Simulation summary

Calculations on ScAgSi [Pnma] with r2SCAN yield an electronic DOS at the Fermi energy of 0.12 per eV per atom.
Calculations on Mn6RuRh [P4/mmm] with r2SCAN yield a saturation magnetisation μ_0M_s of 0.86 T and a spin polarisation at the Fermi level of -13 %.
Calculations on Ca5Zn4 [P21/c] with r2SCAN yield a shortest Zn–Zn bond length of 2.53 Å and a minimum calcium–zinc bond distance d_min of 3.02 Å.
Calculations on In2GaCrO6 [R3] with r2SCAN+U yield a mean In Bader volume of 11.8 Å3, a mean Ga Bader volume of 7.1 Å3, a mean Cr Bader volume of 7.8 Å3 and a mean O Bader volume of 11.9 Å3.
With r2SCAN, we obtain for ZrNiCu4 [F-43m] a σ_abs/V for a small spherical nanoparticle in water at λ = 400–700 nm of 13 μm²/μm³ and a σ_abs/V for a small spherical nanoparticle in water at λ = 700–1350 nm of 5.0 μm²/μm³.
With r2SCAN, we obtain for Zr3PdPt2Zn2In [Amm2] a Zn 3d electron count per atom (filled states) of 9.9, an occupied Zn 3d band center relative to the Fermi level of -7.23 eV, an In 5s electron count per atom (filled states) of 1.2, an occupied In 5s band center relative to the Fermi level of -6.25 eV, an In 5p electron count per atom (filled states) of 2.5 and an occupied In 5p band center relative to the Fermi level of -2.96 eV.
Calculations on C24H28B2N16O2Sr [P-1] with r2SCAN+rVV10 yield an energy separation between the two highest valence bands of 0.04 eV.
With r2SCAN, we obtain for WFe4Pd [F-43m] a bare intraband plasma frequency ħω_p of 3.67 eV, a lowest plasmon frequency of 16.29 eV, a plasmonic FOM (−Re ε/Im ε) at 633 nm of 0.06, a solar absorptance of an opaque sample of 38 %, a luminous transmittance T_lum for a 10 nm thin film of 17 % and an average interband ε₂ between 800 and 2500 nm of 54.
Calculations on La4SeS5 [Immm] with r2SCAN+rVV10 yield an energy separation between the two highest valence bands of 0.01 eV.
Calculations on C10H18 [P21/c] with r2SCAN+rVV10 yield an energy separation between the two highest valence bands of 0.00 eV.
Calculations on CrV3O8 [Cm] with r2SCAN+U yield a mean Cr Bader volume of 7.5 Å3, a mean V Bader volume of 7.0 Å3 and a mean O Bader volume of 13.2 Å3.
Calculations on Nb6RhC4 [Cmcm] with r2SCAN yield a bare intraband plasma frequency ħω_p of 3.14 eV, a minimum unscreened plasma energy over polarizations of 2.11 eV, a lowest plasmon frequency of 22.21 eV, a plasmonic FOM (−Re ε/Im ε) at 633 nm of 0.06, a solar absorptance of an opaque sample of 40 % and a luminous transmittance T_lum for a 10 nm thin film of 22 %.
Calculations on BaPdSb [I41md] with r2SCAN+rVV10 yield a plasma frequency ωp of 3.15 eV, a √⟨v_F²⟩ of 4.62 ×10⁵ m/s, a λ × ρ0 of 23.8 ×10⁻¹⁶ Ω m², a plasma frequency along the direction where it is lowest of 2.65 eV, a plasma frequency along the direction where it is highest of 3.38 eV and a ρ0λ along the best axis of 20.5 ×10⁻¹⁶ Ω m².
With r2SCAN, we obtain for La8Ag2Al [C2/m] an electric field gradient Vzz at Ag of 2.64 ×10²¹ V/m², an asymmetry parameter η of the Ag EFG tensor of 0.18, an electric field gradient Vzz at Al of -0.97 ×10²¹ V/m², an asymmetry parameter η of the Al EFG tensor of 0.43, an Al quadrupolar coupling magnitude of 3.43 MHz and a position of the highest-frequency peak in the aluminum NQR spectrum of 0.996 MHz.
Calculations on CrRh2 [I4/mmm] with r2SCAN yield a bare intraband plasma frequency ħω_p of 5.34 eV, a lowest plasmon frequency of 9.38 eV, a plasmonic FOM (−Re ε/Im ε) at 633 nm of 0.37, a solar absorptance of an opaque sample of 27 %, a luminous transmittance T_lum for a 10 nm thin film of 11 % and an average interband ε₂ between 800 and 2500 nm of 76.
With r2SCAN+U, we obtain for PtCr2O6 [Pnnm] a saturation magnetisation μ_0M_s of 0.50 T and a spin polarisation at the Fermi level of 100 %.